Calculated properties

Mo5Si3 (I4/mcm), 0.2 at.% excess Si by r2SCAN + dilute-defect thermodynamics (remark: this method missed its lab check on diffusion in compounds) → E_a,eff for V_Mo-mediated diffusion along [001] at 300 °C (formation + migration) 2.60 eV, E_a,eff for V_Si-mediated diffusion along [001] at 300 °C (formation + migration) 3.57 eV, total effective activation energy Q_c for diffusion parallel to the c axis by the Mo antisite/vacancy defect pair at 300 °C, sum of formation and migration terms 9.07 eV, total effective activation energy Q_c for diffusion parallel to the c axis by the Si antisite/vacancy defect pair at 300 °C, sum of formation and migration terms 3.23 eV, effective activation energy of Mo interstitial diffusion along the c axis at 300 °C (formation + migration) 7.71 eV, effective activation energy of Si interstitial diffusion along the c axis at 300 °C (formation + migration) 4.11 eV